Al-on-Si substitution near the Si3N4/polar Al0.25Ga0.75N interfaces, 0.8 Å into the amorphous Si3N4 from interface 2, the N face, (000-1), of Al0.25Ga0.75N against Si3N4, at a site bonded to 4 N, Fermi level at the VBM of Al0.25Ga0.75N, against fcc Al and Si by DFT (r2SCAN) (remark: one site in one model; not checked against measurements) → formation energy (charge -1) 1.85 eV
N2 adsorbed on the Ir(111) surface precovered with 2.9 × 10^14 PF3/cm², cell cross-section 1.03 nm^2 by r2SCAN+rVV10//rev-vdW-DF2 (remark: the same calculation in rev-vdW-DF2 missed its lab check on clean surfaces) → adsorption energy (negative if bound) -0.75 eV, change in adsorption energy from the clean surface (positive if weaker) 0.02 eV